Calculated properties

| Compound | Symmetry | System | Theory | Remark | Defect formation energy [eV] |
|---|---|---|---|---|---|
| Rh3Zn | I4/mmm, #139 | neutral Zn-on-Rh antisite defect (site 1 of 2), 32-atom cell, Zn-rich | MACE-MPA-0 (machine-learned potential) | - | -0.5 |
| Zr3WC4 | R-3m, #166 | neutral W vacancy, 32-atom cell, from the pure elements | PET-MAD-S 1.6 (machine-learned potential) | - | 4.1 |
| Y2Pt5Si2 | P4/mmm, #123 | neutral Si vacancy, 36-atom cell, from the pure elements | r²SCAN-L | doubtful: it includes the strain energy of another functional's geometry | 1.8 |
| MgScPd4Sn2 | R-3m, #166 | neutral Sn vacancy, 32-atom cell, from the pure elements | GAM | doubtful: it includes the strain energy of another functional's geometry | 2.7 |
| hcp ruthenium metal | P63/mmc, #194 | neutral H in an interstitial position, 36-atom cell, from the pure elements | SevenNet-l3i5 (machine-learned potential) | - | 1.1 |
| TiMnIr2Co2Al2 | P-4m2, #115 | neutral Co-on-Ti antisite defect, 32-atom cell, from the pure elements | DFT-r2SCAN | - | 2.2 |
| WTi5C4Si2 | P3m1, #156 | neutral Ti vacancy (site 5 of 5), 48-atom cell, from the pure elements | PET-OMat-S (machine-learned potential) | - | 5.9 |
| W3Mo3RuIr | R3 | neutral W vacancy, 32-atom cell, from the pure elements | DFT-r2SCAN | - | 2.4 |